{"compound": "Ra2YMoO6", "space_group": "Fm-3m, #225", "method": "PBEsol", "volume [Å^3/atom]": 14.9}
{"compound": "Ag2ZnSiO4", "space_group": "Pc, #7", "system": "ε_biax = +3% in the (001) plane", "method": "PET-MAD-S 1.6 (machine-learned potential)", "remark": "without LO-TO splitting", "highest phonon wavenumber at q = 0 (without LO–TO splitting) [cm-1]": 896}
{"compound": "1T-HfSe2", "space_group": "P-3m1", "system": "+1.5% biaxial strain in the (0001) plane", "observed": "unstrained HfSe2 (CdI2 type, P-3m1): a = 3.748 Å; unstrained HfSe2 (P-3m1): density 7.46 g/cm³", "method": "r2SCAN+D3(BJ)", "unit cell dimension a [Å]": 3.800, "unit-cell parameter c [Å]": 6.157, "calculated density [g/cm³]": 7.256, "mean NN distance [Å]": 2.674, "minimum first-shell coordination distance d_min of Hf [Å]": 2.674, "maximum distance from Hf to its first-shell neighbors [Å]": 2.674}
{"compound": "AlRh", "space_group": "I41/amd, #141", "system": "with the lattice vectors of AlCu", "method": "PBEsol", "remark": "doubtful", "ρ_0 × λ (∥ c) [10⁻¹⁶ Ω m²]": 7.258}
{"compound": "ZrHfAg", "space_group": "P4/nmm", "method": "PBEsol", "volume [Å^3/atom]": 20.1}
{"compound": "AgGeSeF", "space_group": "P4/nmm, #129", "method": "PBEsol", "orientationally averaged effective hole mass (harmonic average) [m₀]": 0.344}
{"compound": "Mg4SeO3", "space_group": "Pm-3m, #221", "method": "PBEsol", "volume [Å^3/atom]": 12.5}
{"compound": "Cs2OsZnC6N6", "space_group": "Fm-3m, #225", "method": "LDA", "ΔE_f [eV per atom]": -0.21}
{"compound": "Ti2Sn", "space_group": "I4/mmm, #139", "system": "+1.2% shear deformation between [001] and [100]", "method": "rev-vdW-DF2", "remark": "without LO-TO splitting", "highest phonon wavenumber at q = 0 (without LO–TO splitting) [cm-1]": 251}
{"compound": "CsPSSe2", "space_group": "Immm, #71", "system": "ε_[100] = +1.6%, uniaxial", "method": "MS1", "strain energy E_s [meV per atom]": 0.398, "applied uniaxial stress (σ > 0 for tension) [GPa]": 0.261}
{"compound": "NiAu2F8", "space_group": "C2/m", "method": "rVV10", "magnetization M [μB per atom]": 0.18}
{"compound": "CdAl2SnO6", "space_group": "P-3m1, #164", "method": "SevenNet-0+D3(BJ) (machine-learned potential)", "VRH shear modulus G [GPa]": 48.86, "polycrystalline Young's modulus (Hill) [GPa]": 127.5, "second-order elastic constant C11 [GPa]": 228.5, "second-order elastic constant C12 [GPa]": 104.5, "second-order elastic constant C13 [GPa]": 86.59, "second-order elastic constant C33 [GPa]": 95.91}